First-principles data

| Compound | Symmetry | Method | Rms displacement along one axis at 0 K (Mn) [Å] | Rms displacement along one axis at 0 K (Fe) [Å] | Rms displacement along one axis at 0 K (Co) [Å] |
|---|---|---|---|---|---|
| MnFe2Co3 | P4/mmm | r2SCAN meta-GGA | 0.037 | 0.037 | 0.036 |